In-Ga-O in the amorphous phase (In:Ga at. ratio 1:2), O atom (neighbours Ga at 1.92 Å (which has 4 O), In at 2.05 Å (5 O), In at 2.14 Å (6 O)), sample 2, generated by quenching, no defect introduced, smeared by 1 eV, energy axis anchored to the peak position measured for ZnO by r2SCAN with half a core hole (remark: not checked against measurements; a learned potential made the glass) → peak absorption cross section at the oxygen K edge (1st peak out of 4) 0.87 Mb, maximum cross-section σ_max of O K-edge absorption peak 2 of 4 0.75 Mb, σ_abs at the 3rd of 4 O K-edge peaks 1.16 Mb, oxygen K-edge X-ray absorption cross section at peak 4 of 4 0.52 Mb
In-Ga-O in the amorphous phase (In:Ga at. ratio 1:5), O atom (neighbours Ga at 1.78 Å (which has 4 O), Ga at 1.79 Å (4 O)), sample 6, generated by quenching, no defect introduced, smeared by 1 eV, energy axis anchored to the peak position measured for ZnO by r2SCAN with a full core hole (remark: not checked against measurements; a learned potential made the glass) → peak absorption cross section at the oxygen K edge (1st peak out of 4) 0.87 Mb, maximum cross-section σ_max of O K-edge absorption peak 2 of 4 0.90 Mb, σ_abs at the 3rd of 4 O K-edge peaks 0.83 Mb, oxygen K-edge X-ray absorption cross section at peak 4 of 4 0.46 Mb
amorphous mixed oxide of indium, gallium and zinc in the atomic proportions 3:1:2, O atom (neighbours Ga at 1.82 Å (which has 4 O), Zn at 1.91 Å (4 O), In at 2.13 Å (6 O)), sample 7, generated by quenching, no defect introduced, smeared by 1 eV, energy axis anchored to the peak position measured for ZnO by r2SCAN with a full core hole (remark: not checked against measurements; a learned potential made the glass) → peak absorption cross section at the oxygen K edge (1st peak out of 2) 0.83 Mb, maximum cross-section σ_max of O K-edge absorption peak 2 of 2 1.13 Mb
amorphous In-Ga-Zn oxide (In:Ga:Zn = 3:1:1), O atom (neighbours In at 2.07 Å (which has 4 O), Zn at 2.08 Å (4 O), In at 2.16 Å (6 O), In at 2.21 Å (6 O)), defect-free, quenched sample 7, 1 eV broadening, energy scale calibrated to ZnO's measured peak by r2SCAN with a full core hole (remark: not checked against measurements; a learned potential made the glass) → peak absorption cross section at the oxygen K edge (1st peak out of 2) 1.08 Mb, maximum cross-section σ_max of O K-edge absorption peak 2 of 2 0.67 Mb